{"compound": "Al2GaS3", "space_group": "C2/m", "method": "PET-OMAD-S+D3(BJ) (machine-learned potential)", "volume [Å^3/atom]": 20.3}
{"compound": "CeNiAl", "space_group": "P-62m", "method": "r2SCAN+rVV10", "volume [Å^3/atom]": 18.0}
{"compound": "In2Ga2Te3S3", "space_group": "Cm", "method": "r2SCAN+D3(BJ)", "volume [Å^3/atom]": 27.0}
{"compound": "MgBi2O6", "space_group": "P4_2/mnm", "system": "biaxially strained by +2% in the (001) plane", "method": "MACE-MPA-0 (machine-learned potential)", "volume [Å^3/atom]": 13.7}